The 96 O atoms in a-Ga-Zn-O (cation ratio Ga:Zn = 2:1) (non-defective cell, melt-quench realization 3) was studied in HSE06 on r2SCAN geometries (remark: such values missed their lab check; a learned potential made the glass), where its mean absolute ¹⁷O NQCC (C_Q) over all O nuclei equals 4.82 MHz, its mean absolute ¹⁷O quadrupolar coupling constant C_Q over the 73 sites coordinated by 3 metal atoms equals 5.25 MHz and its mean absolute ¹⁷O quadrupolar coupling constant C_Q over the 21 sites coordinated by 4 metal atoms equals 3.21 MHz.